DFT results

CuAgSbO3 (No. 7) was studied in HSE06, where its average volume per atom equals 13.6 Å³/atom.
Ti2Co5NiAl4 (No. 139) was studied in r2SCAN+rVV10, where its electronic DOS in a window of about ±0.4 eV centered on the Fermi energy equals 0.667 states/eV per atom.
Within MS1, CrAs (chromium arsenide) (No. 109) is found to have an E_form of -0.04 eV/atom.
Sn7C (Pm) was studied in PBEsol, where its average volume per atom equals 28.9 Å³/atom.
Within HSE06, In4Ga2Sb3As3 (P-4m2) (remark: doubtful: it includes the strain energy of another functional's geometry) is found to have an E_form of -0.27 eV/atom.
Within WC, Sc2InSbO6 (No. 146) (in the unit cell of Sc2BiSbO6) is found to have a computed energy band gap of 1.76 eV.
CdZnSnO4 (No. 10) was studied in LDA (remark: doubtful: it includes the strain energy of another functional's geometry), where its E_form equals -1.67 eV/atom.
Sb4N6O (Pnnm) was studied in r2SCAN, where its isotropic shear modulus μ (Hill approximation) equals 22.68 GPa, its Hill Young's modulus EH equals 60.93 GPa, its Poisson's ratio νH in the Hill approximation equals 0.343, its longitudinal sound speed in the polycrystalline material equals 4.784 km/s and its vt (polycrystal) equals 2.338 km/s.